First-principles data

* GeSiS₄ (I4̄, No. 82): DFT-PBE volume 24.0 Å^3/atom
* Bi₂O₂Se (bismuth oxyselenide) (I4/mmm, No. 139), (101) face, thickness t = 3.7 Å: HSE06@PBE EA 3.17 eV
* AlInPSb (R3m, No. 160), Al_Sb (q = 0) defect, 28 atoms per supercell: rSCAN density of states N(E) averaged over approximately EF ± 0.4 eV 0.295 states/eV per atom
* MoTi (P2₁/m, No. 11): DFT-PBE length of lattice vector a 2.801 angstrom, lattice parameter b 4.529 angstrom, c lattice constant 5.181 angstrom, density 7.438 g/cm³, average nearest-neighbor distance ⟨dNN⟩ 2.665 angstrom, interaxial angle β in the conventional cell 102.3 °
* TaCrC₂ (R3̄m, No. 166): PW91 (remark: doubtful: it includes the strain energy of another functional's geometry) enthalpy of formation -0.29 eV/atom
* FePtSb (P-62m): DFT (LDA) (remark: doubtful: it includes the strain energy of another functional's geometry) enthalpy of formation 0.21 eV/atom
* AlBN₂(112̄0) surface (P3m1, No. 156), thickness t = 4.3 Å: DFT-PBE calculated lowest direct bandgap 1.938 eV
* Al₅GaN₆ (P31m, No. 157), V_N (q = 0) defect (site 3 of 3), 36 atoms per supercell: DFT-PBE total spin moment ms of the cell 0.999 μB, max. atomic spin moment ms 0.179 μB
* W3Mo2 (C2/m), (100) surface, 6.5 Å film: DFT-PBE WF 4.35 eV
* HfTiSi4 (Amm2), Ga substituting for Si (site 3 of 4), 25% Ga: DFT-PBE density of states N(E) averaged over approximately EF ± 0.4 eV 0.303 states/eV per atom
* NiPtFeMn(110) surface (P4mm, No. 99), thickness t = 7.6 Å: DFT (r2SCAN) (remark: doubtful: it includes the strain energy of another functional's geometry) surface energy 2.01 J m⁻²
* WMoSi4, (010) film, about 8 Å thick ({001} on the underlying tetragonal axes), with Al for the outermost Si: DFT-PBE (remark: doubtful) density of states N(E) averaged over approximately EF ± 0.2 eV 0.781 states/eV per atom
* orthorhombic MgGeN2 (Pna21), (010) surface, 13.2 Å film: PET-OMAD-S (machine-learned potential) surface energy 1.77 J m⁻²
* SnGeSi₄(100) surface (Imm2, No. 44), H-terminated 8.1 Å slab: DFT-PBEsol EA 3.59 eV
* Hf2ZrCN2 (Imm2), neutral Hf vacancy (site 1 of 2), 30-atom cell, from the pure elements: AM05 (remark: doubtful: it includes the strain energy of another functional's geometry) formation energy 4.74 eV
* Li₂H₂SeO₅ (P2₁, No. 4): PBE0 calculated largest spacing between adjacent energy levels near the Fermi level 7.043 eV, calculated highest occupied to lowest unoccupied eigenvalue gap 7.043 eV